Calculated properties

## orthorhombic Bi2Te5 (Fdd2)
GGA-PBEsol results
crystal density: 7.005 g/cc
mean nearest-neighbour distance: 2.919 angstrom
unit-cell edge length a: 13.32 angstrom
lattice parameter b: 28.44 angstrom
unit cell dimension c: 5.285 angstrom
⟨d⟩ from the Bi site to its 3 NNs: 3.000 angstrom

## Cs2NaInCl4 (P2/m)
r2SCAN meta-GGA results
crystal density: 3.279 g/cc
mean nearest-neighbour distance: 3.113 angstrom
unit-cell edge length a: 7.969 angstrom
lattice parameter b: 4.580 angstrom
unit cell dimension c: 8.000 angstrom
β (conventional cell): 108.9 degrees

## monoclinic CuBTeSe (Cc)
GGA-PBEsol results
crystal density: 6.200 g/cc
mean nearest-neighbour distance: 2.208 angstrom
unit-cell edge length a: 7.703 angstrom
lattice parameter b: 7.703 angstrom
unit cell dimension c: 6.280 angstrom
β (conventional cell): 126.1 degrees

## monoclinic SrSc2O4 (C2/m)
r2SCAN+D3(BJ) results
crystal density: 4.114 g/cc
mean nearest-neighbour distance: 2.051 angstrom
unit-cell edge length a: 19.90 angstrom
lattice parameter b: 3.459 angstrom
unit cell dimension c: 5.665 angstrom
β (conventional cell): 90.29 degrees
experiment: SrSc2O4 (Pnma): density = 4.59 g/cm³